* Si2H6(ads) → SiH3SiH2(ads) + H(ads) over Cl-precovered (7.2 per nm²) Ru/Si-terminated RuSi(110) of the CsCl type, in-plane cell area 0.97 nm²: harmonic transition-state theory on optB88-vdW//rev-vdW-DF2 (remark: the same calculation in rev-vdW-DF2 missed its lab check on clean surfaces' barriers; the surface itself rearranges; the layer rearranges into a higher form than its reference, and a lower one may exist) log10 of the rate constant of the forward reaction in s⁻¹ at 200 °C 3.9, log10 of the rate constant of the forward reaction in s⁻¹ at 300 °C 5.5, log10 of the rate constant of the forward reaction in s⁻¹ at 400 °C 6.7
* perovskite BaTiO3 with 4 Sr for Ba and 4 Zr for Ti in 8 formula units, one quasi-random cell, stress-free, space group P1: r2SCAN+rVV10 (remark: not checked against measurements) O-projected weight of the valence band edge 0.97, Ti weight at the conduction band minimum (CBM) 0.81, Zr weight at the conduction band minimum (CBM) 0.09, O weight at the conduction band minimum (CBM) 0.08
* WCl5 adsorbed on Ge(100)-(2×1), with one OH and one H on each dimer, and every OH on the same side of the row, coverage 0.78 per nm², intact: ωB97M-V//r2SCAN+rVV10 (remark: not checked against measurements; a bond of the surface opens) ΔE_ads (negative means binding) -2.47 eV
* polar orthorhombic (Pca21) HfO2 with Ho on 6.25% of the cation sites and compensating vacancies on 1.56% of the O sites, stress-free, one quasi-random Hf30Ho2O63 cell: LDA mean static relative permittivity at constant strain 21.2, ε_11^S (static, a = long axis) 18.9, constant-strain static dielectric constant, b-axis component 22.9, κ along the polar axis c (static, fixed strain) 21.7